Calculated properties

We ran PBEsol on HSE06 geometries on the arsenic–vacancy complex (As_{N}–Vac_{Ga}) in wurtzite GaN (charge -2, spin 1/2, about Cs symmetry, nucleus: Ga with 3 N at 1.94 to 1.97 Å and 1 As at 2.37 Å, 2.37 Å from the atom with the most spin) (remark: the isotropic part lacks core polarization) and found that its gallium-69 contact hyperfine constant is 93.4 MHz and its ⁶⁹Ga anisotropic hyperfine parameter b (A∥ = a + 2b) is 9.55 MHz. We ran DD-PBE0 on HSE06 geometries on nitrogen in an interstitial position in monoclinic Ga2O3 (charge 0, spin 1/2, about C1 symmetry, nucleus: Ga with 3 O at 1.82 to 1.84 Å and 1 N at 1.89 Å, 1.89 Å from the atom with the most spin) (remark: the isotropic part lacks core polarization) and found that its gallium-69 contact hyperfine constant is -72.5 MHz and its ⁶⁹Ga anisotropic hyperfine parameter b (A∥ = a + 2b) is 5.23 MHz.